PBEsol predicts that monoclinic Ga$_2$Al$_2$NAs$_3$ (space group Pm, No. 6) has a mean N-site bond distance (CN = 4) of 2.052 angstrom.

PBE gives InAl5N6 (space group Cm) a mean N-site bond distance (CN = 4) of 1.955 angstrom.

r²SCAN gives B2NAs (space group Pm) a mean N-site bond distance (CN = 4) of 1.762 angstrom.

PBEsol gives Ga3AlN2As2 (space group Cm) a mean N-site bond distance (CN = 4) of 2.074 angstrom.

PBEsol gives monoclinic Al$_3$Ga$_2$InN$_6$ (space group Cm, No. 8) a mean N-site bond distance (CN = 4) of 1.959 angstrom.